Computed values

With HSE06 (partly with r2SCAN force constants) + T-matrix and Boltzmann transport, we obtain for V on C's site in 4H-SiC [P63mc] (4H polytype, quasi-cubic (k) C site, charge +3, V relaxed off the site, like an interstitial beside a vacancy, no free-carrier scattering, 1e20 defects/cm³, averaged over directions) (remark: the same calculation in r2SCAN missed its lab check on dopants that give free carriers; the defect's scattering is probably a little low; from a small supercell, whose images affect the defect strongly) a 300 K lattice thermal conductivity with phonon MFPs boundary-limited to 20 nm of 20.9 W/m·K, a 300 K lattice thermal conductivity with phonon MFPs boundary-limited to 100 nm of 38.3 W/m·K and a 300 K lattice thermal conductivity with phonon MFPs boundary-limited to 1000 nm of 63.7 W/m·K.